Calculated properties

triclinic Pb4Cu4TeSSe4 (space group P-1, triclinic); LDA (remark: doubtful: it includes the strain energy of another functional's geometry); formation energy per atom: -0.2 eV/atom
Ti$_{4}$GaC$_{2}$O (space group P-6m2, no. 187); HSE06; formation energy per atom: -1.4 eV/atom
BaMgO$_{2}$ (space group P4/nmm, no. 129); SevenNet-l3i5 (machine-learned potential); formation energy per atom: -2.6 eV/atom
UNi$_{2}$Ge$_{2}$ (space group I4/mmm, no. 139); r2SCAN (remark: not the ground state; doubtful); formation energy per atom: -0.5 eV/atom
MgTiN$_{2}$ (space group I-42d, no. 122); r2SCAN; formation energy per atom: -1.5 eV/atom
C$_{10}$H$_{8}$BrN$_{3}$O$_{2}$ (space group P2$_{1}$/m, no. 11); r²SCAN+rVV10 (remark: doubtful: it includes the strain energy of another functional's geometry); formation energy per atom: -0.1 eV/atom
CsGaCl$_{3}$ (space group Fm-3m, no. 225); PBEsol; formation energy per atom: -1.5 eV/atom
La2LuAlO6 (space group I4/m); PBEsol; formation energy per atom: -3.4 eV/atom